Task: estimate the r²SCAN+rVV10 result for La2FeRhTe6 in P-1, triclinic.
Answer: formation energy from the elements -1.03 eV/atom

Q: What does DFT (r2SCAN) give for Ti2Pt3Ag in Pmmm (remark: the magnetic order is undecided)?
A: The largest atomic magnetic moment is 0.36 μB, the magnetization is 0.08 T and the spin polarization ratio at the Fermi energy (absolute value) is 20 %.

Q: What does r²SCAN+rVV10 give for TiMoCo2Ge2 (112) in I-42d, tetragonal (no spin) (remark: may be polar)?
A: The surface energy γ is 2.60 J/m².

Task: estimate the DFT (r2SCAN) result for Na2BaSiO4 in Pnma, orthorhombic.
Answer: density 4.06 g/cm3, decomposition energy (negative if stable) 43 meV atom⁻¹ and E_coh 5.19 eV/atom